First-principles data

We ran r2SCAN on a (101)-oriented orthorhombic SnNi2Pr2 surface [No. 71] (terminated by a half-occupied layer of Ni over Pr) and found that its azimuthally averaged tensile surface stress is 0.7 N/m.